Calculated properties

Calculations on polar orthorhombic (Pca21) ZrO2 with Sr on 6.25% of the cation sites and Ta on 12.5% of the cation sites (stress-free, one quasi-random Zr26Ta4Sr2O64 cell, single domain, axis 1 the long one and 3 along the polarization as counted from fluorite) with LDA (remark: not checked against measurements) yield an e33 of -1.37 C m⁻², an e31 of -1.28 C m⁻², an e32 of -1.88 C m⁻², an e15 of -0.03 C m⁻² and an e24 of 1.03 C m⁻².
With r2SCAN, we obtain for wurtzite GaN co-doped with Ca (4.17% of cation sites) and Sn (4.17% of cation sites) (stress-free, one quasi-random Ga44Ca2Sn2N48 cell, single domain) (remark: not checked against measurements) an e33 of 0.82 C m⁻², an e31 of -0.42 C m⁻², an e15 of -0.30 C m⁻² and a piezoelectric stress constant e31,f of a clamped thin film of -0.65 C m⁻².
Calculations on wurtzite AlN co-doped with Sr (12.5% of cation sites) and Hf (12.5% of cation sites) (stress-free, one quasi-random Al36Sr6Hf6N48 cell, single domain) with r2SCAN (remark: not checked against measurements) yield an e33 of 1.27 C m⁻², an e31 of -0.56 C m⁻², an e15 of -0.32 C m⁻² and a piezoelectric stress constant e31,f of a clamped thin film of -1.07 C m⁻².
Calculations on the polar Pca2₁ phase of Hf₀.₅Zr₀.₅O₂ with 12.5 cat.% Ti ((111) film at +2% biaxial strain, one quasi-random Hf14Zr14Ti4O64 cell, single domain, axis 1 the long one and 3 along the polarization as counted from fluorite) with r2SCAN+rVV10 (remark: not checked against measurements) yield an e33 of -3.68 C m⁻², an e31 of -6.40 C m⁻², an e32 of -4.29 C m⁻², an e15 of -0.98 C m⁻² and an e24 of 0.59 C m⁻².
Calculations on wurtzite GaN co-doped with Be (8.33% of cation sites) and Hf (8.33% of cation sites) (stress-free, one quasi-random Ga40Be4Hf4N48 cell, single domain) with HSE06 (remark: not checked against measurements) yield an e33 of 0.97 C m⁻², an e31 of -0.41 C m⁻², an e15 of -0.25 C m⁻² and a piezoelectric stress constant e31,f of a clamped thin film of -0.71 C m⁻².
With HSE06, we obtain for La/H co-substituted polar orthorhombic Hf₀.₅Zr₀.₅O₂, La at 3.12% of the cation sublattice and H at 1.56% of the anion sublattice (stress-free, one quasi-random Zr16Hf15LaO63H cell, single domain, axis 1 the long one and 3 along the polarization as counted from fluorite) (remark: not checked against measurements) an e33 of -1.35 C m⁻², an e31 of -1.95 C m⁻², an e32 of -1.56 C m⁻², an e15 of -0.33 C m⁻² and an e24 of 0.54 C m⁻².
Calculations on polar o-phase ZrO₂ (Pca21, No. 29) with S at an anion-site fraction of 1.56% (stress-free, Zr32O63S cell, single domain, axis 1 the long one and 3 along the polarization as counted from fluorite) with LDA (remark: not checked against measurements) yield an e33 of -1.80 C m⁻², an e31 of -1.19 C m⁻², an e32 of -1.70 C m⁻², an e15 of -0.20 C m⁻² and an e24 of 0.77 C m⁻².
With r2SCAN+rVV10, we obtain for polar o-Hf₀.₂₅Zr₀.₇₅O₂ with 6.25% of the cations replaced by La and 1.56% of the O sites left vacant as compensation (stress-free, one quasi-random Zr23Hf7La2O63 cell, single domain, axis 1 the long one and 3 along the polarization as counted from fluorite) (remark: not checked against measurements) an e33 of -1.62 C m⁻², an e31 of -1.65 C m⁻², an e32 of -1.86 C m⁻², an e15 of -0.30 C m⁻² and an e24 of 0.63 C m⁻².
With r2SCAN, we obtain for Sr-substituted polar orthorhombic Hf₀.₅Zr₀.₅O₂ with Sr on 3.12% of cation sites, having compensating vacancies on 1.56% and uncompensated vacancies on 1.56% of its O sites (stress-free, one quasi-random Zr16Hf15SrO62 cell, single domain, axis 1 the long one and 3 along the polarization as counted from fluorite) (remark: not checked against measurements) an e33 of -0.90 C m⁻², an e31 of -1.05 C m⁻², an e32 of -1.20 C m⁻², an e15 of 0.03 C m⁻² and an e24 of 0.77 C m⁻².
With r2SCAN, we obtain for polar o-Hf₀.₅Zr₀.₅O₂ with 12.5% of the cations replaced by Ho and 3.12% of the O sites left vacant as compensation (stress-free, one quasi-random Hf14Zr14Ho4O62 cell, single domain, axis 1 the long one and 3 along the polarization as counted from fluorite) (remark: not checked against measurements; functionals disagree widely) an e33 of -0.56 C m⁻².
With r2SCAN+rVV10, we obtain for polar o-ZrO₂ co-doped on the cation sublattice with Mg (6.25%) and W (6.25%) (stress-free, one quasi-random Zr28Mg2W2O64 cell, single domain, axis 1 the long one and 3 along the polarization as counted from fluorite) (remark: not checked against measurements) an e33 of -1.80 C m⁻², an e31 of -2.29 C m⁻², an e32 of -1.96 C m⁻², an e15 of -0.33 C m⁻² and an e24 of 0.73 C m⁻².
With HSE06, we obtain for polar o-HfO₂ co-doped on the cation sublattice with Mg (6.25%) and Nb (12.5%) (stress-free, one quasi-random Hf26Nb4Mg2O64 cell, single domain, axis 1 the long one and 3 along the polarization as counted from fluorite) (remark: not checked against measurements) an e33 of -1.48 C m⁻², an e31 of -2.86 C m⁻², an e32 of -1.73 C m⁻², an e15 of -0.43 C m⁻² and an e24 of 0.55 C m⁻².